Simulation summary

When the etch step (*Si)2(*SiH)Si• + Br2(g) → (*Si)2(*SiH)SiBr + Br(g) (the dangling bond taking Br from Br2) on H-Si(100) surface (2×1, 1 H on each dimer atom) (1.18 nm² cell) is calculated with r2SCAN+rVV10 (remark: without the halogen atom's spin-orbit coupling), the zero-point correction ΔE_ZPE to the energy of reaction from isolated reactants to isolated products is 0.01 eV.